Calculated properties

Formula & Space group & Functional & Remark & Magnetic moment per atom [μB/atom] \\
\hline
Tl$_2$Ag$_2$TiS$_4$ & I-42m, no. 121 & r2SCAN+rVV10 & - & 0.00 \\
V$_2$SbI & P-6m2, no. 187 & r2SCAN & - & 0.00 \\
RhIrIn$_2$ & Fm-3m, no. 225 & r2SCAN & - & 0.00 \\
Zr$_5$Sn$_3$N & P6$_3$/mcm, no. 193 & PBE & - & 0.00 \\
MgNiMnF$_6$ & P4$_2$nm, no. 102 & r2SCAN+U & the magnetic order is undecided & 0.00 \\
Sr$_2$(PO$_4$)F & I-42d, no. 122 & r2SCAN & - & 0.00 \\
CsNa$_3$Th$_2$F$_{12}$ & P-3, no. 147 & r2SCAN & - & 0.00 \\
Rh$_3$Sb & Pm-3m, no. 221 & r2SCAN & - & 0.00 \\
NaTi$_2$Cl$_6$ & P-31m, no. 162 & rev-vdW-DF2 & the magnetic order is undecided & 0.33 \\
KLiMoO$_4$ & P6$_3$, no. 173 & PBE & - & 0.00 \\
AgCd$_2$InSe$_4$ & Pc, no. 7 & r2SCAN+rVV10 & - & 0.00 \\
Ti$_2$FeNi & P4/mmm, no. 123 & r2SCAN & - & 0.11 \\
CuNiBr$_4$ & Pc, no. 7 & r2SCAN+U+rVV10 & - & 0.00 \\
CuAu-I-type MnPd & - & PBE & - & 0.00 \\
CsLaHf$_2$S$_6$ & C2/m, no. 12 & r2SCAN & - & 0.00 \\
Li$_4$PbO$_4$ & C2, no. 5 & r2SCAN & - & 0.00 \\
Zn(OH)F & Pnma, no. 62 & r2SCAN & - & 0.00 \\
tetragonal HoAg₂Si₂ & I4/mmm & r2SCAN & 4f moments left out & 0.00 \\
Ra2BaPoO6 & R-3 & HSE06 & - & 0.00 \\
ZnIn2S4 & Pc & r2SCAN+rVV10 & - & 0.00 \\
TiNb & Pm-3m & r2SCAN & - & 0.00 \\
K$_4$Nb$_2$W$_3$O$_{16}$ & Fmm2, no. 42 & r2SCAN & - & 0.00 \\
CuAlSe$_2$ & Pmc2$_1$, no. 26 & HSE06 & - & 0.00 \\
Lu$_2$TeO$_6$ & P2/c, no. 13 & r2SCAN & - & 0.00 \\